BaPd2Si2 (P4/nmm) / r2SCAN / ρ: 6.46 g/cm^3 / atomisation energy per atom: 4.57 eV atom⁻¹ / DOS at the Fermi level: 0.46 per eV per atom